First-principles data

antiperovskite SnSr3O, under biaxial strain of +1.2% in the (001) plane by DFT-LDA => energy relative to the unstrained structure 2.624 meV/atom, mean in-plane normal stress in the tension-positive convention 1.380 GPa
LiSc2TaO6 [R3], +2.25% biaxial strain in the (0001) plane, other dimensions held by DFT (PBEsol) => energy relative to the unstrained structure 12.01 meV/atom, mean in-plane normal stress in the tension-positive convention 7.181 GPa
PbSnSSe [P2/m], -1.6% biaxial strain in the (010) plane by r2SCAN meta-GGA => energy relative to the unstrained structure 4.419 meV/atom, mean in-plane normal stress in the tension-positive convention -1.614 GPa
A15 V3Ge [Pm-3n], -0.5% uniaxial strain along [001] by PET-OMAD-S (machine-learned potential) => energy relative to the unstrained structure 0.200 meV/atom, uniaxial stress (tension positive) -1.030 GPa